An O atom (bonded to 2 In and 1 Ga; 3.77 Å from the defect) at interstitial H (charge -1; as H on metal; nearest metals In at 1.7 Å, Ga at 1.9 Å, Ga at 2.9 Å, In at 3.4 Å and In at 3.5 Å) in InGaZnO4 with an amorphous structure was studied in r2SCAN meta-GGA (remark: not checked against measurements; a learned potential made the glass; usually not the lowest form at this charge; without the cell's charged background, about 0.2 eV higher per unit of positive charge; with the core hole its sign may differ), where its initial-state O 1s core-level shift (CLS) from the mean O binding energy in the defect-free film equals 0.11 eV and its initial-state O 1s core-level shift (CLS) from the same atom's binding energy in the pristine structure equals -0.06 eV.